DFT results

Task: estimate the GGA-PBEsol result for In substituting for Sn in KSnH (P-1) (1 in 12).
Answer: computed ε(lowest unoccupied) − ε(highest occupied) 0.000 eV

Q: What does GGA-PBEsol give for Nb4TeS5 (Cm)?
A: The formation energy from the elements is -1.04 eV atom⁻¹.

Task: estimate the rMGGAC result for Mg2ZrRh (F-43m).
Answer: near-Fermi-level density of states (DOS, window half-width ≈ 0.4 eV) 0.820 states/eV per atom

Q: What does HISS+SOC give for the (110) surface of Cs2KRhCl6 (Fm-3m) (7.4 Å film) (remark: doubtful: it includes the strain energy of another functional's geometry)?
A: The surface energy σ is 0.19 J m-2.